{"compound": "pre-reactive complex for gas-phase ligand exchange between RhCl(PF3)2 and Zn(C2H5)2 to form Rh(C2H5)(PF3)2 and Zn(C2H5)Cl", "system": "total electron spin 0", "method": "ωB97X-D3(BJ)", "MBO(Rh–H) for the longer additional inter-reactant bond": 0.16, "sum of Hirshfeld charges on the atoms of the first reactant [e]": 0.04}